crystal & theory & remark & result \\
\hline
SiI₃OC(CH₃)(CHC(CH₃)(O))* → SiI₂OC(CH₃)(CHC(CH₃)(O))* + I* on the Ru/Si-terminated (110) surface of CsCl-type RuSi & r2SCAN+rVV10//rev-vdW-DF2 & the same calculation in rev-vdW-DF2 missed its lab check; a lower, chelated state may have been missed; it probably has a faster way to split & ETS − EIS, with the adsorbed reactant as initial state 0.17 eV \\
the reaction CHCNCH* → CHNCC* + H* on Al/Co-terminated CoAl(110) & optB88-vdW//rev-vdW-DF2 & the same calculation in rev-vdW-DF2 missed its lab check & ETS − EIS, with the adsorbed reactant as initial state 1.13 eV \\
Al(CH₃)F₂* → Al(CH₃)F* + F* on Al/Ni-terminated NiAl(110) & RPBE//rev-vdW-DF2 & - & ETS − EIS, with the adsorbed reactant as initial state 0.66 eV; transition-state energy relative to the gas-phase reactant -0.33 eV \\
reaction MoCp(NH)* → Mo(Cp)* + NH* on Mo/N-terminated β-Mo2N(001) & rev-vdW-DF2 & this method missed its lab check & ETS − EIS, with the adsorbed reactant as initial state 1.06 eV \\